Simulation summary

## CIY (C2/m)
PET-MAD-S 1.6 (machine-learned potential) results
remark: doubtful: it includes the strain energy of another functional's geometry
formation energy from the elements: -1.17 eV/atom